Calculated properties

Q: What does DFT-PBEsol give for the (0001) surface of Ag3InGa3 in P63/mmc (4.7 Å thin film)?
A: The E_surf is 0.64 J/m^2.

Task: estimate the PBEsol+SOC result for SmTlSe2 in R-3m.
Answer: average DOS within approximately ±0.2 eV of the Fermi level 2.169 states/eV per atom, largest local magnetic moment (spin contribution) 5.186 μ_B and max. abs. orbital moment on a single atom 1.968 μ_B

Q: What does HSE12s give for a Ga substitutional on Ge (Ga_Ge) in Ni2In-type MnCoGe (1 of 12 replaced) (remark: doubtful: the cells may be in different spin or electronic states, so their differences needn't come from the stated change)?
A: The average DOS within approximately ±0.4 eV of the Fermi level is 0.288 states/eV per atom, the spin polarization near the Fermi level is -10.12 %, the total magnetic moment per cell is 61.78 μ_B and the largest local magnetic moment (spin contribution) is 4.085 μ_B.

Task: estimate the DFT-PBEsol result for WFe2Pt3 in P4/mmm.
Answer: mean atomic volume 14.0 Å3/atom